BaBr2H4O2 (C2/c), neutral hydrogen vacancy (V_H) (site 1 of 2), 36-site supercell
functional: PBE0
remark: doubtful
calculated largest energy gap near the Fermi level: 3.244 eV

BaNiO2, thin (100)-oriented layer, ~14 Å thick, outermost O replaced by Se
functional: HSE06
remark: doubtful
calculated min. direct gap: 0.543 eV

Hf6GaP2 (P-62m), (10-10) surface, 6.2 Å film
functional: HSE06
calculated E_gap: 0.0 eV

Pt3Sb2Zn (Cmcm)
functional: vdW-DF2
heat of formation: -0.4 eV atom⁻¹